TiW3 (space group C2/m), (100) surface, 8.9 Å film | LDA | work function φ: 4.64 eV
(100) CaFe2PAs surface (space group I4mm), 7.7 Å thick film | GGA-PBEsol (remark: doubtful) | work function φ: 4.16 eV
(100) LiFeP surface (space group P4/nmm), 7.4 Å thick film | GGA-PBE (remark: doubtful) | work function φ: 4.27 eV
(110) rock-salt hafnium nitride surface (space group Fm-3m), 19.3 Å thick film | GGA-PBE | work function φ: 3.66 eV [observed: HfN (Fm-3m): work function = 3.7 eV]